Computed values

clean Ta(110), surface Ta atom (bonded to 2 H and 10 Ta, and to C and Si of the adsorbate; 0.2 Å above the adsorbate-free surface's top heavy atom) beside the adsorbed product of the step SiHMe3 → SiMe3* + H*, adsorbate coverage of 0.81 per nm² by r²SCAN ΔSCF on r²SCAN+rVV10 geometries (remark: its lab check passed, but had no case like this; the product may have lower forms) -> EB(Ta 4f7/2) (EF = 0, calibrated to one experimental line) 22.28 eV, Ta 4f7/2 chemical shift referenced to the substrate's own Ta 4f7/2 line 0.71 eV, initial-state contribution to the Ta 4f7/2 core-level shift relative to the substrate peak 0.78 eV, final-state contribution to the Ta 4f7/2 core-level shift relative to the substrate peak -0.07 eV